First-principles data

r2SCAN meta-GGA predicts that CaMgPt2Al2 in P-3m1 (remark: metallic, and in good metals electrons carry most of the heat) has an electronic thermal conductivity κe at 300 K estimated using the Wiedemann-Franz law of 53 W m⁻¹ K⁻¹, a ratio of bulk to shear moduli (K/G) of 2.07, a longitudinal sound velocity of 4.20 km/s, a sound velocity vT (shear mode) of 2.27 km/s, a Debye velocity of 2.54 km/s, a Debye temperature of 283 K and a minimum lattice thermal conductivity of 0.68 W m⁻¹ K⁻¹.

r2SCAN meta-GGA gives CuAl in Cm (remark: metallic, and in good metals electrons carry most of the heat) an electronic thermal conductivity κe at 300 K estimated using the Wiedemann-Franz law of 87 W m⁻¹ K⁻¹, a ratio of bulk to shear moduli (K/G) of 2.48, a longitudinal sound velocity of 5.86 km/s, a sound velocity vT (shear mode) of 3.00 km/s, a Debye velocity of 3.36 km/s, a Debye temperature of 424 K and a minimum lattice thermal conductivity of 1.2 W m⁻¹ K⁻¹.

r2SCAN meta-GGA predicts that YNiAl4 in Cmcm (remark: metallic, and in good metals electrons carry most of the heat) has an electronic thermal conductivity κe at 300 K estimated using the Wiedemann-Franz law of 41 W m⁻¹ K⁻¹, a ratio of bulk to shear moduli (K/G) of 1.50, a longitudinal sound velocity of 6.75 km/s, a sound velocity vT (shear mode) of 4.01 km/s, a Debye velocity of 4.44 km/s, a Debye temperature of 514 K and a minimum lattice thermal conductivity of 1.2 W m⁻¹ K⁻¹.

r2SCAN meta-GGA predicts that the Sc-Mg-Rh compound Sc2Mg2Rh3 in R-3m, no. 166 (remark: metallic, and in good metals electrons carry most of the heat) has an electronic thermal conductivity κe at 300 K estimated using the Wiedemann-Franz law of 59 W m⁻¹ K⁻¹, a ratio of bulk to shear moduli (K/G) of 2.58, a longitudinal sound velocity of 5.05 km/s, a sound velocity vT (shear mode) of 2.55 km/s, a Debye velocity of 2.86 km/s, a Debye temperature of 326 K and a minimum lattice thermal conductivity of 0.83 W m⁻¹ K⁻¹.